gaseous PtF(acac)⁺, doublet, cation of: (acetylacetonato)fluoroplatinum
functional: ωB97X-D3(BJ)
Pt-F distance: 1.850 Å
shortest Pt-O distance (center to ligand): 1.890 Å
longest Pt-O distance (center to ligand): 1.929 Å
smallest F-Pt-O angle: 92 degrees
largest F-Pt-O angle: 173 degrees
O-Pt-O angle: 95 degrees